Computed values

amorphous indium aluminum zinc oxide with In:Al:Zn = 1:1:1
functional: DFT-HSE06
remark: a learned potential made the glass; not checked against measurements
In character of the lowest unoccupied state: 27 %
Al character of the lowest unoccupied state: 6 %
Zn character of the lowest unoccupied state: 15 %
O character of the lowest unoccupied state: 52 %